Computed values

Cs2S(001)/BaO(100) heterostructure by r2SCAN+rVV10 with HSE06 band edges => valence-band offset (Cs2S minus BaO) 0.205 eV, conduction-band offset (Cs2S minus BaO) 0.196 eV
OsSb2(110) contacted by Pt(110) by r2SCAN+rVV10 with HSE06 band edges (remark: this method failed a lab check: a barrier's change between two metals on one substrate) => Schottky barrier Φn 0.0604 eV, Schottky barrier Φp 0.824 eV